First-principles data

- RuCoAl2 (P4/mmm), -0.8% equibiaxial strain in (001): DFT-r2SCAN atomic volume 12.2 Å³/atom
- Ta2MoSi6 (C222): MACE-MPA-0 (machine-learned potential) min. optical phonon freq. at Γ (imag. as negative) 133.1 1/cm
- AuSbAsBr (R3m): PBE+D3(BJ) directionally averaged hole effective mass (harmonic mean) 0.560 m_0
- Cu3Au-type PdAu3, -3% axial strain in the [001] direction: PET-OMat-S (machine-learned potential) (remark: without LO-TO splitting) highest optical phonon frequency at Γ 161 1/cm
- Fe2Co3Ni3 (P-4m2): DFT-PBEsol near-Fermi-level density of states (DOS, window half-width ≈ 0.2 eV) 0.793 states/eV per atom, spin polarisation near the Fermi level -59.82 %, maximum site-projected spin moment 2.803 μ_B
- MgZnO2 (R-3m): rigid-ion Morse (force field) relative energy vs. the P4/mmm polymorph -2.31 meV atom⁻¹
- Al2Te3 (P-3m1): PBE+D3(BJ) near-Fermi-level density of states (DOS, window half-width ≈ 0.2 eV) 0.345 states/eV per atom
- Be4MoCr (P-3m1): DFT-PBE total magnetic moment per atom 0.00 μB per atom